Computed values

When AsCCrTa₂ (Cmcm, #63) is calculated with r2SCAN, the ρ_calc is 11.96 g cm⁻³, the E_compound − E_competing phases is 110 meV/atom, the cohesive energy of the solid is 6.45 eV atom⁻¹ and the DOS(E_F) is 0.46 per eV per atom.
We ran r2SCAN on layered lithium niobite and found that its ρ_calc is 5.75 g cm⁻³, its E_compound − E_competing phases is -116 meV/atom and its cohesive energy of the solid is 6.03 eV atom⁻¹.
When (PBr3)(P4O9) (R3m) is calculated with r2SCAN+D4, the ρ_calc is 2.54 g cm⁻³ and the E_compound − E_competing phases is 67 meV/atom.
We ran r2SCAN+rVV10 on F₄HgSr (Pmc2₁, #26) and found that its ρ_calc is 7.44 g cm⁻³, its E_compound − E_competing phases is 7 meV/atom and its cohesive energy of the solid is 4.00 eV atom⁻¹.